Computed values

HSE06 hybrid DFT predicts that ordered Zr0.5Ti0.5PtSi in P-4m2 has a calculated band gap Eg of 1.6 eV.